Simulation summary

PET-OMAD-S (machine-learned potential) predicts that PtIrSi (F-43m, no. 216) has a longitudinal speed of sound in a polycrystal of 4.804 km/s, a transverse speed of sound in a polycrystal of 2.369 km/s and an elastic Debye temperature of 323.0 K. TM gives Ta$_{3}$CaBa$_{4}$O$_{12}$ (Im-3m, no. 229) (remark: doubtful: it includes the strain energy of another functional's geometry) a formation energy of -3.10 eV/atom. PBEsol gives ThPo$_{2}$Br$_{2}$(110) (C2/m, no. 12) (11.8-Å-thick slab) (remark: doubtful) a density of states within about 0.2 eV of the Fermi level of 0.287 states/eV per atom. r²SCAN predicts that Hf incorporated on the Y sublattice in yttrium aluminum garnet (Al$_{5}$Y$_{3}$O$_{12}$) (1 of 12 replaced) (remark: doubtful: two programs disagree under PBEsol) has a substitution energy of 2.66 eV. HSE06 predicts that Sr incorporated on the Ca sublattice in Sc$_{2}$YCaSe$_{4}$ (P2/m, no. 10) (1 of 4 replaced) has a density of states within about 0.4 eV of the Fermi level of 0.411 states/eV per atom. PBEsol gives Be$_{2}$MgHg$_{2}$Se$_{3}$Te$_{2}$ (Cm, no. 8) an onset of strong absorption (10 per μm) of 2.019 eV, a reflectance at 589 nm of 33.74 %, a refractive index at 589 nm of 3.670, an extinction coefficient at 589 nm of 0.588, a refractive index at 193 nm of 1.718 and an extinction coefficient at 193 nm of 2.216. r²SCAN+SOC gives InAuSb(110) (F-43m, no. 216) (9.4-Å-thick slab) a calculated band gap of 0.00 eV. r²SCAN predicts that TiNbPdZn (P4mm) has a calculated band gap of 0.00 eV. PET-OMAD-S (machine-learned potential) gives the (110) surface of SrAuAs (I41md) (4.6 Å film) a surface energy of 0.67 J/m2. BEEF-vdW gives Cu$_{5}$CoY$_{6}$(001) (Immm, no. 71) (21.6-Å-thick slab) (remark: doubtful: it includes the strain energy of another functional's geometry) a surface energy of 1.12 J/m2. HSE06 gives In$_{5}$ZnLa$_{6}$(010) (Cmmm, no. 65) (16.4-Å-thick slab) (remark: doubtful: the cells may differ in a second way, such as a distortion that only some of them made, so their differences needn't come from the stated change) a density of states within about 0.2 eV of the Fermi level of 0.353 states/eV per atom. r²SCAN predicts that Al$_{6}$BeP$_{2}$As$_{5}$ (C2, no. 5) (pair in the close arrangement) (remark: doubtful: the cell, or its vacuum, may be too small for this result) has a calculated widest gap near the Fermi level of 1.437 eV. HISS predicts that Ti incorporated on the Hf sublattice (12-fold site) in a sheet of HfSTe (1 of 12 replaced) (remark: doubtful) has an ionization energy of 5.32 eV. r²SCAN predicts that a neutral Au interstitial in Sr2AuBi (P4/mmm) (32-atom cell, from the pure elements) has a formation energy of -0.43 eV. PET-MAD-S 1.6 (machine-learned potential) gives ordered Mg$_{0.8}$Cd$_{0.2}$Te (R3m, no. 160) a formation energy of -0.98 eV/atom. PET-OMat-S (machine-learned potential) predicts that a neutral Sb-on-P antisite defect in In$_{3}$PSb$_{2}$ (P-3m1, no. 164) (vs. pure elements, 24 atoms/cell) has a formation energy of 0.28 eV. BLYP gives a neutral In vacancy (site 1 of 3) in In3AlAs2Sb2 (P1) (32-atom cell) (remark: doubtful) a net spin moment of the cell of 0.216 μB and a largest spin moment on one atom of 0.027 μB. PBEsol predicts that Pt$_{2}$Nb(100) (Immm, no. 71) (7.0-Å-thick slab) has a density of states within about 0.2 eV of the Fermi level of 0.845 states/eV per atom. HLE16 predicts that the (001) surface of SrZrO3 (C2/c) (11.1 Å film) has an electron affinity of 2.09 eV. HSE06 predicts that N incorporated on the C sublattice (site 4 of 5) in ordered Ta$_{0.75}$Nb$_{0.25}$C (R-3m, no. 166) (4.17% N substitution) has a density of states within about 0.4 eV of the Fermi level of 0.269 states/eV per atom. HSE06 predicts that ZrLu$_{2}$O$_{5}$(110) (Cmcm, no. 63) (7.6-Å-thick slab) has a surface energy of 0.85 J/m2. r²SCAN+rVV10 gives ZnCoRhTa (F-43m, no. 216) a density of states within about 0.4 eV of the Fermi level of 0.369 states/eV per atom, a spin polarisation near the Fermi level of 82.25 % and a largest spin moment on one atom of 1.204 μB. r²SCAN predicts that the (10-10) surface of KBiTe2 (R-3m) (3.9 Å film) has a surface energy of 0.36 J/m2. SevenNet-l3i5 (machine-learned potential) gives Ni$_{2}$Co$_{3}$Rh (P3m1, no. 156) a shear modulus (Hill average) of 75.02 GPa, a Young's modulus (Hill average) of 201.8 GPa, an elastic constant C11 of 350.2 GPa, an elastic constant C12 of 205.7 GPa, an elastic constant C13 of 125.8 GPa and an elastic constant C33 of 345.2 GPa.